DFT results

UppASD on a fit to orders in HSE06 run on mullite-type Bi2Fe2Al2O9 finished: antiferromagnetic ordering temperature T_N taken for the spin dynamics = 26 K
UppASD on a fit to orders in HSE06 run on Ba1 Fe2 O4 (Cmc21) finished: antiferromagnetic ordering temperature T_N taken for the spin dynamics = 957 K, maximum spin-wave frequency at 300 K = 28.5 THz, spectral width of the highest-frequency magnon peak at 300 K = 1.4 THz
UppASD on a fit to orders in HSE06 run on Ag1 Al1 Fe2 Te4 (I-42m) finished: antiferromagnetic ordering temperature T_N taken for the spin dynamics = 279 K
UppASD on a fit to orders in HSE06 run on Fe1 O1 (C2/c) finished: antiferromagnetic ordering temperature T_N taken for the spin dynamics = 414 K, maximum spin-wave frequency at 300 K = 10.5 THz, spectral width of the highest-frequency magnon peak at 300 K = 1.1 THz